Computed values

* InGaZnO4 quenched into the amorphous state at 3 K ps⁻¹, O atom (bonded to 1 In, 1 Ga and 1 Zn; 2.87 Å from the defect) at interstitial H (charge -1; as a hydroxyl; nearest metals Ga at 2.4 Å, In at 2.7 Å, Ga at 2.7 Å, In at 2.9 Å and Ga at 3.2 Å): r2SCAN (remark: such values missed their lab check; a learned potential made the glass; it may ionize in a larger cell; metals trap two of the electrons, and in HSE06 such forms are almost never as stable as charge +1) nuclear quadrupole coupling constant C_Q of ¹⁷O 5.23 MHz, quadrupolar asymmetry 0.17
* single N-for-O substitution in an amorphous oxide with cation composition In:Ga:Zn = 3:1:2, charge +1, as N bonded to an O, with O bonded to Zn at 1.89 Å, Zn at 2.06 Å, and N bonded to Ga at 1.94 Å, Zn at 1.95 Å, In at 2.19 Å: r2SCAN (remark: a learned potential made the glass) O–N bond distance 1.494 Å, highest harmonic frequency from a partial Hessian of the defect atoms only 828 cm^-1, Bader effective charge of that O -0.88 e, Bader effective charge of that N -0.84 e
* gas-phase reaction LaCl3(NCMe) → LaCl3 + MeCN, NCMe: acetonitrile: ωB97M(2)//PBE0-D3(BJ) (remark: not checked against measurements) bond strength as the dissociation enthalpy at T = 298 K 108.4 kJ mol⁻¹
* wurtzite-phase ZnO(0001) ALD starting surface with 5.6 bridging hydroxyls (OH) per nm², reaction O-H* + GaEt3 → O-GaEt2* + C2H6 (first ligand exchange), 1.08 nm² simulation cell: HSE06-D3(BJ)//r2SCAN+rVV10 (remark: not checked against measurements; the polar slab has an unscreened field) adsorption energy before reaction (negative if bound) -1.85 eV, reaction energy after desorption of the gaseous product, relative to the separated reactants -2.32 eV, energy change from the separated reactants to the separated products, at the energetically preferred site found -2.45 eV, reaction energy from separated reactants to adsorbed products, before desorption -2.59 eV, desorption energy of the gas-phase product 0.27 eV
* the Σ57 (558)[1-10] symmetric tilt grain boundary in bcc Mo: LAK + Landauer transport (remark: the same calculation in r2SCAN missed its lab check) resistance–area product (RA) 0.731 fΩ m², mean reflection coefficient for electrons 45.8 %, specific Landauer conductance (per unit area) 0.6258 ×10¹⁵ S/m²
* amorphous Ga-Zn oxide (Ga:Zn = 5:1), O atom (bonded to 3 Ga; 2.17 Å from the defect) at an O vacancy (charge +2; the missing O was bonded to 3 Ga and 1 Zn; nearest metals Ga at 2.1 Å, Ga at 2.3 Å, Ga at 2.8 Å, Zn at 2.9 Å and Ga at 3.1 Å): r2SCAN (remark: not checked against measurements; a learned potential made the glass; includes a lasting rearrangement of the glass; without the cell's charged background, about 0.2 eV higher per unit of positive charge; with the core hole its sign may differ) O 1s BE shift (initial state only) vs. mean O BE of the defect-free film 0.07 eV, O 1s binding energy shift in the initial-state approximation, relative to the same atom without the defect 0.55 eV
* gas-phase electron-impact dissociative ionization OCH3 + e⁻ → O⁺ + CH3 + 2e⁻, parent molecule: methoxy radical: CCSD(T)//ωB97X-D3(BJ) (remark: not checked against measurements) thermochemical reaction threshold ΔE(0 K) 17.27 eV
* SiBrCl3* → SiCl3* + Br* on the Si/Ti-terminated C54-TiSi2(131) surface (lattice parameters a < b < c): optB88-vdW//rev-vdW-DF2 (remark: the same calculation in rev-vdW-DF2 missed its lab check; no saddle was found on the path) proposed-path barrier height above the adsorbed initial state 0.01 eV, energy of the highest point on the proposed path relative to the gas-phase reactant -1.02 eV
* amorphous In-Ga mixed oxide with a molar In-to-Ga ratio of 2:1, O atom (neighbours Ga at 1.93 Å (which has 5 O), In at 2.11 Å (6 O), In at 2.18 Å (5 O); 1.87 Å from the defect) at an O vacancy (charge +2; the missing O was bonded to 3 In and 1 Ga; nearest metals Ga at 2.1 Å, In at 2.2 Å, In at 2.6 Å, In at 2.6 Å and Ga at 3.3 Å): HSE06 on r2SCAN geometries (remark: such values missed their lab check; a learned potential made the glass) nuclear quadrupole coupling constant C_Q of ¹⁷O 2.56 MHz, quadrupolar asymmetry 0.47
* an isolated pair of neutral He and W atoms, lowest electronic state found, relative to the separate atoms: scalar-relativistic Hartree-Fock (remark: not checked against measurements; lacks spin-orbit coupling, which matters here) E_int at R = 2 Å 0.747 eV, E_int at R = 2.2 Å 0.492 eV, E_int at R = 2.4 Å 0.327 eV, E_int at R = 2.6 Å 0.215 eV, E_int at R = 2.8 Å 0.139 eV, E_int at R = 3 Å 0.088 eV
* gaseous HfCl(OMe)3, name: chlorotrimethoxohafnium: B2GP-PLYP-D3(BJ)//ωB97X-D3(BJ) (remark: not checked against measurements; the ion is at best metastable; a dipole-bound anion wouldn't show in this basis) adiabatic electron affinity -0.35 eV
* gas-phase reaction SnCl3(OiPr) → SnCl3 + OiPr: r2SCAN-D4//PBE0-D3(BJ) (remark: not checked against measurements) bond strength as the dissociation enthalpy at T = 298 K 285.2 kJ mol⁻¹
* gaseous WO(OH)2, name: dihydroxooxotungsten: ωB97M-V//ωB97X-D3(BJ) W 5d weight in the hole orbital created by vertical ionization 62 %, W 6s weight in the hole orbital created by vertical ionization 34 %, r_rms of the orbital vacated on vertical ionisation 1.4 Å
* Ga2O3 in the amorphous phase, 12 O atoms (those within 4 Å of the defect) at an O vacancy holding one H (charge +1; as H on metal; the missing O was bonded to 3 Ga; nearest metals Ga at 1.8 Å, Ga at 1.9 Å, Ga at 2.4 Å, Ga at 3.3 Å and Ga at 3.6 Å): r2SCAN (remark: not checked against measurements; a learned potential made the glass; without the cell's charged background, about 0.2 eV higher per unit of positive charge) average O 1s XPS binding-energy shift (initial-state approximation, referenced to the same atoms without the defect) 0.28 eV
* LuRh3C (space group No. 221): r2SCAN a-axis length 4.118 Å
* the reaction CH3CH(CH3)OH* → CH3C(CH3)OH* + H* on Ir(111): RPBE//rev-vdW-DF2 E_TS − E_IS, with the adsorbed reactant as initial state 0.94 eV, apparent activation energy relative to the gas-phase reactant 0.97 eV
* amorphous Al2O3 with 7.2 OH per nm², MoO2Cl2 adsorbed on a full inhibitor layer of ethanethiol (bound by EtSH + OH* → C2H5S* + H2O; 4.5 per nm²), less one molecule per cell,, 1.11 nm² cell, gas at 10 Pa: transition-state theory on ωB97M-V//r2SCAN+rVV10 (remark: not checked against measurements; one patch of a glass that a learned potential made; the slab has a lower form; with estimated vibrations) log10 of the equilibrium site occupancy (fraction of sites) by the intact molecule at 400 °C, neglecting reactions -5.4
* bare Ru(0001) against SiOCH (modelled by methylated amorphous SiO2 with 2.8 Si-CH3 and 1.4 OH per nm²), initial uptake of (1-ethyl-1,4-cyclohexadiene)(ethylbenzene)ruthenium after the inhibitor bis(dimethylamino)dimethylsilane (100 Pa; a full layer wherever it stays), partial pressure of the precursor: 10 Pa: transition-state theory on r2SCAN+rVV10 (no better than guessing on published processes) (remark: this method missed its lab check on sticking probabilities; first steps on ideal surfaces, not a film's selectivity; one patch of a glass that a learned potential made; the limits are for a further step that takes 1 s or no time; the slab may have a lower form; this approach missed its lab check on selectivity; uptake on Ru(0001) is rough; uptake on SiOCH may be too low) lower limit of log10 of the uptake-rate ratio Ru(0001)/SiOCH at 250 °C -6.2, lower limit of log10 of the uptake-rate ratio Ru(0001)/SiOCH at 350 °C -4.8, upper bound for the uptake rate on Ru(0001) relative to that on SiOCH, as log10, at 250 °C -4.4, upper bound for the uptake rate on Ru(0001) relative to that on SiOCH, as log10, at 350 °C -1.1
* Al + Rh system (two neutral atoms in free space), head-on impact, CM-frame energies, lowest electronic state obtained: scalar-relativistic MP2 (remark: not checked against measurements) distance of closest approach at 1 eV 1.591 Å, distance of closest approach at 3 eV 1.533 Å, distance of closest approach at 10 eV 1.402 Å, distance of closest approach at 30 eV 1.221 Å, distance of closest approach at 100 eV 0.987 Å, distance of closest approach at 300 eV 0.751 Å
* zinc blende Al0.75Sc0.25N co-doped with 2.08% Ca and 2.08% Hf on the cation sites, fully relaxed, single Al34Sc12HfCaN48 SQS: r2SCAN (remark: the same calculation in HSE06 missed its lab check) computed band-gap energy (counting any defect levels) 2.72 eV
* B2 RuAl, at the r2SCAN equilibrium geometry: r2SCAN+SOC + Boltzmann transport with a constant mean free path (remark: not checked against measurements) Δρ_⊥/ρ_0 (orbital, averaged over three axes, Bλ = 100 T·nm) 0.31 %, Δρ_⊥/ρ_0 (orbital, averaged over three axes, Bλ = 1000 T·nm) 13 %, longitudinal orbital MR (three-axis average, field × mean free path = 100 T nm) 0.044 %, longitudinal orbital MR (three-axis average, field × mean free path = 1000 T nm) 1.6 %
* amorphous Al2O3 between W(110) electrodes, O atom (bonded to 3 Al at 1.79 to 1.82 Å; 3.5 Å into the amorphous Al2O3 from the electrode's outer plane) in a stack: r2SCAN ΔSCF (remark: atoms' shifts narrowly missed their lab check; one small model of the interface; the stack has a lower, rebuilt form; the shift's zero is unsure by a few tenths of an eV) O 1s core-electron binding energy shift (ΔCEBE), zeroed at the mean for amorphous Al2O3 lying 3 to 5.5 Å from the metal -0.61 eV
* bare Cu(100), C atom (bonded to H, N and C, and to Cu of the surface; one of 2 alike) of intact adsorbed pyridine, coverage 0.99 per nm²: r2SCAN on r2SCAN+rVV10 geometries Bader effective charge of carbon in the ground state 0.38 e, final-state partial charge on C from Bader analysis, including the charge of the core hole -0.84 e, screening electrons gained by the adsorbate with the core hole (Bader count, which overstates charge transfer) 0.94
* bare monoclinic HfO2(-111), reaction Hf(acac)* + Hacac(g) → Hf(acac)2* + H* (on O) at a top Hf atom (originally bonded to 6 O), 1.31 nm² cell: ωB97M-V//r2SCAN+rVV10 (remark: not checked against measurements; a state may be metastable; crowded by its periodic images) ΔE of ligand uptake -2.45 eV
* CrB-type ScSi (space group Cmcm): PBEsol (remark: not checked against measurements) ballistic conductance per unit area across the (111) plane 0.625 ×10¹⁵ S/m², mean ballistic G/A, averaged over all planes 0.518 ×10¹⁵ S/m²
* α-quartz SiO2(0001) with 9.7 geminal silanols per nm², ordered monolayer of the aminosilane C16H21NSi (O-H* + R-SiMe2(NMe2) → O-SiMe2R* + HNMe2, R = biphenyl-4-yl), 3.25 molecules per nm², 2 per cell: rev-vdW-DF2 (remark: this kind of calculation missed its lab check; such changes were mostly too negative) WF shift vs. uncoated substrate (flat-band vacuum-level step) -1.57 eV
* MoOI* on the Si-terminated hexagonal MoSi2(10-11) surface: optB88-vdW//rev-vdW-DF2 (remark: the same calculation in rev-vdW-DF2 missed its lab check) adsorption energy (negative values indicate binding) -5.66 eV, ΔE_f [Mo(s), HI(g), H2O(g), H2(g) reference] -2.51 eV
* TaRh2 (space group Pnma), r2SCAN structure, axes b < a < c: LAK + Boltzmann transport with a constant relaxation time (remark: the same calculation in r2SCAN missed its lab check on Hall coefficients for a constant mean free path) ordinary low-field Hall coefficient R_H for B ∥ a at 295 K (negative for electrons) 5.85 ×10⁻¹⁰ m³/C, low-field ordinary Hall constant at 295 K for a field applied along the b direction (positive if hole-like) 12.2 ×10⁻¹⁰ m³/C, weak-field ordinary Hall constant at 295 K for a c-axis field (positive if hole-like) 21.7 ×10⁻¹⁰ m³/C, orientationally averaged weak-field ordinary Hall coefficient at 295 K 13.3 ×10⁻¹⁰ m³/C
* amorphous In-Zn mixed oxide with a molar In-to-Zn ratio of 5:1, In atom (bonded to 5 O; 2.82 Å from the defect) at interstitial H (charge +1; as a hydroxyl; nearest metals In at 2.6 Å, In at 2.7 Å, In at 2.7 Å, In at 2.8 Å and In at 3.0 Å): HSE06 on r2SCAN geometries (remark: such values missed their lab check, which had only other elements; a learned potential made the glass) C_Q(¹¹⁵In) -198 MHz
* wurtzite Al0.75Sc0.25N with Zn on 8.33% of the cation sites and Si on 8.33% of the cation sites, stress-free, one quasi-random Al28Sc12Si4Zn4N48 cell: HSE06 (remark: not checked against measurements) a-axis lattice parameter 3.220 Å, lattice constant c 5.005 Å
* the aqueous cleavage of the Ga-O bond of Ga(OH)2(H2O)-OSn(OH)3 (a cluster model of an oxide of In, Ga, Zn or Sn, such as IGZO or ITO) by H2O2 (keeping its O-O bond), 3 further explicit waters, etchant at 1 mol/L, a path on which the metal first binds the new group: ωB97M-V/SMD//B3LYP-D4 (remark: this method missed its lab check; the metal has fewer neighbors than in many solids, so may react far more easily than its film; the metal may hold too few waters; ωB97M-V's barriers on metals are below measured ones; forms with a further bridge, which can be much lower, were left out) contribution of the gas-phase electronic energy to Δ‡G at T = 25 °C 79.6 kJ mol⁻¹, implicit-solvent correction to the activation free energy at 25 °C -20.7 kJ mol⁻¹, ΔZPVE term in ΔG‡ (25 °C) -0.8 kJ mol⁻¹, thermal enthalpy part of the Gibbs energy barrier at 25 °C -1.5 kJ mol⁻¹, entropic barrier −TΔS‡ at 25 °C 2.7 kJ mol⁻¹
* single Si atom on freestanding graphene with one C monovacancy, saddle-point configuration for penetration: r2SCAN+rVV10 d_⊥ from the sheet midplane 0.01 Å, AIM atomic charge q(Si) 2.70 e, magnetic moment in the PAW sphere of Si 0.00 μB, shortest distance between the guest Si and the C atoms of the sheet 1.66 Å, max. atomic displacement (sheet) 0.44 Å, distortion energy of the sheet 1.53 eV